r2SCAN run on AgCuCdSiTe4 (I-4), +0.8% biaxial strain in the (001) plane finished: V/N = 29.8 Å3/atom
r2SCAN run on RuCuP (F-43m) finished: V/N = 13.4 Å3/atom